DFT results

r2SCAN gives YC (Fm-3m) (no spin) a formation energy of -0.08 eV/atom.
HSE06 predicts that N3TaZn2 (Cmc2_1) has a least vertical distance from the electrons' band to the next, near its edge, in HSE06, up to 5 eV of 0.94 eV.
r2SCAN gives As16Be8NbSi4Sn3 (I-4) a formation energy of -0.22 eV/atom.
r2SCAN+rVV10 predicts that the (011) surface of SiBr2Cl2 (P21/c) has an ionization potential of 7.51 eV.